Calculated properties

At the r2SCAN meta-GGA level, a pair of substitutional manganese (replacing ruthenium) and interstitial hydrogen atoms in ruthenium [P6_3/mmc, #194] (96-site supercell, 3.30 Å apart, sharing 3 host neighbours, H beside 6 Ru) (remark: the functionals find different magnetic states; this functional magnetizes the host in some of these cells, perhaps spuriously) shows a Mn magnetic moment of 3.23 μB and a H magnetic moment of 0.00 μB. According to r2SCAN meta-GGA, a pair of substitutional manganese (replacing copper) and interstitial carbon atoms in copper dialuminide [I4/mcm, #140] (θ phase structure, 96-site supercell, 5.69 Å apart, sharing no host neighbours, C beside 4 Al) (remark: the functionals find different magnetic states) has a Mn magnetic moment of 2.80 μB and a C magnetic moment of 0.00 μB.